Calculated properties

We ran PBEsol on Ge7Si5 (Pm) (remark: doubtful) and found that its effective mass of electrons is 0.26 m_0.